{"compound": "iridium oxide (IrO₂)", "system": "atomically thin sheet", "method": "vdW-DF", "E_vac − EF [eV]": 6.8}